When F8SrY2 in C2 is calculated with r²SCAN, the electrons per atom (filled shells, Y 4d) is 0.9, the band centre from the valence band top (filled shells, Y 4d) is -2.61 eV, the electrons per atom (filled shells, F 2p) is 5.6 and the band centre from the valence band top (filled shells, F 2p) is -1.79 eV.
When CIrPdY2 in P4/mmm is calculated with r²SCAN, the resistivity times mean free path along worst axis is 22.7 ×10⁻¹⁶ Ω m².